formula  space group  system  functional  remark  result
magnesium aluminium oxide spinel  -  bromine on the oxygen site, chemical potentials referenced to the elemental phases  r²SCAN with HSE06 band edges  not converged with the cell's size; not checked against measurements  formation energy with the Fermi level at midgap 5.86 eV; favoured charge state with the Fermi energy at the middle of the band gap 1 e
wurtzite indium mononitride  P6₃mc, #186  gold on the indium site, chemical potentials referenced to the elemental phases  r²SCAN with HSE06 band edges  an unsure finite-size correction; not checked against measurements  formation energy with the Fermi level at midgap 4.25 eV; favoured charge state with the Fermi energy at the middle of the band gap 2 e
hexagonal lanthanum sesquioxide  -  palladium at an interstitial site, chemical potentials referenced to the elemental phases  HSE  a lower state may be missing; a hybrid suits this metal reservoir poorly; not checked against measurements  formation energy with the Fermi level at midgap 3.25 eV; favoured charge state with the Fermi energy at the middle of the band gap 0.00 e; charge-state +4 formation energy (EF at the VB maximum) -3.39 eV; charge-state +2 formation energy (EF at the VB maximum) -1.42 eV; charge-state +1 formation energy (EF at the VB maximum) 0.68 eV; charge-state 0 formation energy (EF at the VB maximum) 3.25 eV
ordered ZnSe₀.₂₅S₀.₇₅  P4̄3m, #215  iodine on the selenium site, ordered alloy, chemical potentials referenced to the elemental phases  r²SCAN with HSE06 band edges  not checked against measurements  formation energy with the Fermi level at midgap 1.10 eV; favoured charge state with the Fermi energy at the middle of the band gap 1 e
Al₇BN₈  Cm, #8  beryllium on the aluminum site, ordered alloy, 4-fold N-coordinated 4b site, mean host bond length 1.90 Å, pure-element chemical potentials  HSE  not checked against measurements  formation energy with the Fermi level at midgap 1.66 eV; favoured charge state with the Fermi energy at the middle of the band gap -1 e; charge-state +2 formation energy (EF at the VB maximum) -0.17 eV; charge-state +1 formation energy (EF at the VB maximum) 0.56 eV; charge-state -1 formation energy (EF at the VB maximum) 4.18 eV
ordered Hf₀.₅Zr₀.₅O₂  P2₁, #4  chromium at an interstitial site, ordered alloy, chemical potentials referenced to the elemental phases  r²SCAN with HSE06 band edges  a lower state may be missing; not checked against measurements  formation energy with the Fermi level at midgap 1.61 eV; favoured charge state with the Fermi energy at the middle of the band gap 3 e
tausonite (strontium titanium trioxide)  -  manganese at an interstitial site, chemical potentials referenced to the elemental phases  rev-vdW-DF2 with HSE06 band edges  a lower state may be missing; not checked against measurements  formation energy with the Fermi level at midgap 0.72 eV; favoured charge state with the Fermi energy at the middle of the band gap 3 e
Al4Sb3As  P-43m  Sn on Al's site, an ordered alloy, with the pure elements as reservoirs  rev-vdW-DF2 with HSE06 band edges  not checked against measurements  formation energy with the Fermi level at midgap 0.86 eV; favoured charge state with the Fermi energy at the middle of the band gap 1 e
rhombohedral perovskite lanthanum aluminium oxide  -  nitrogen on the oxygen site, chemical potentials referenced to the elemental phases  rev-vdW-DF2 with HSE06 band edges  not checked against measurements  formation energy with the Fermi level at midgap 4.77 eV; favoured charge state with the Fermi energy at the middle of the band gap -1 e
zinc-blende boron nitride  -  argon at an interstitial site, chemical potentials referenced to the elemental phases  r²SCAN with HSE06 band edges  a lower state may be missing; not checked against measurements  formation energy with the Fermi level at midgap 24.82 eV; favoured charge state with the Fermi energy at the middle of the band gap 1 e
alpha-dibismuth tritelluride  -  gadolinium on the bismuth site, chemical potentials referenced to the elemental phases  r²SCAN+rVV10 with HSE06 band edges  the guest's 4f shell is frozen; not checked against measurements  formation energy with the Fermi level at midgap -3.29 eV; favoured charge state with the Fermi energy at the middle of the band gap 0.00 e
Ta3N5  Cmcm  Li on Ta's site, on the 4c site with 6 N neighbours at a mean 2.08 Å, with the pure elements as reservoirs  r²SCAN with HSE06 band edges  not checked against measurements  formation energy with the Fermi level at midgap 5.10 eV; favoured charge state with the Fermi energy at the middle of the band gap 1 e
sphalerite-type cadmium(II) telluride  -  boron on the cadmium site, chemical potentials referenced to the elemental phases  HSE  not checked against measurements  formation energy with the Fermi level at midgap 2.93 eV; favoured charge state with the Fermi energy at the middle of the band gap 1 e; charge-state +1 formation energy (EF at the VB maximum) 2.15 eV
ordered Mg₀.₂₅Zn₀.₇₅Se  P4̄3m, #215  molybdenum on the magnesium site, ordered alloy, chemical potentials referenced to the elemental phases  rev-vdW-DF2 with HSE06 band edges  not checked against measurements  formation energy with the Fermi level at midgap 4.40 eV; favoured charge state with the Fermi energy at the middle of the band gap 2 e
YAG (Y3Al5O12)  Ia-3d  Re on Al's site, on the 16a site with 6 O neighbours at a mean 1.92 Å, with the pure elements as reservoirs  rev-vdW-DF2 with HSE06 band edges  not checked against measurements  formation energy with the Fermi level at midgap 5.79 eV; favoured charge state with the Fermi energy at the middle of the band gap 1 e
tetragonal lead(II) titanate  P4mm, #99  bismuth on the titanium site, chemical potentials referenced to the elemental phases  rev-vdW-DF2 with HSE06 band edges  not converged with the cell's size; not checked against measurements  formation energy with the Fermi level at midgap 6.93 eV; favoured charge state with the Fermi energy at the middle of the band gap -1 e